First-principles data

Li2O (space group Fm-3m), (311) surface, 13.8 Å film | r2SCAN+D3(BJ)-ATM | E_surf 1.93 J/m²
intermetallic Ba2ZnAl(11-20) surface (space group R3m), t_film = 8.9 Å | PET-MAD-S 1.6 (machine-learned potential) | E_surf 0.50 J/m²
intermetallic AgCu7(100) surface (space group I4/mmm), t_film = 9.1 Å | GGA-PBEsol | E_surf 1.66 J/m²
intermetallic RuCoNi(100) surface (space group C2/m), t_film = 10.5 Å | SOGGA (remark: doubtful: it includes the strain energy of another functional's geometry) | E_surf 2.78 J/m²
UIr2Si2 (uranium iridium silicide) (space group P4/nmm), (100) face, t_film = 4.1 Å | MACE-MPA-0 (machine-learned potential) (remark: not the ground state) | E_surf 1.61 J/m²
intermetallic W4Ni3(010) surface (space group Cm), t_film = 5.3 Å | WC (remark: doubtful: it includes the strain energy of another functional's geometry) | E_surf 3.00 J/m²
intermetallic WAu(110) surface (space group Pm-3m), t_film = 4.5 Å | MACE-MPA-0 (machine-learned potential) | E_surf 0.99 J/m²
Ti2FePtSb2 (titanium iron platinum antimonide) (space group I-42d), (110) face, t_film = 8.5 Å | HISS (remark: doubtful: it includes the strain energy of another functional's geometry) | E_surf 1.74 J/m²